Simulation summary

We ran PBE+D3 on delta-HAlO2 [Pmn21] (under 10 GPa pressure) and found that its calculated direct band gap is 6.617 eV.